crystal, space group, system, functional, density of electronic states g(E) within roughly 0.4 eV on either side of the Fermi level [states/eV per atom]
SnSi11, "C222, No. 21", in the GeSi11 lattice, r2SCAN meta-GGA, 0.330
ZrP2, "Pnma, No. 62", -, r2SCAN meta-GGA, 0.161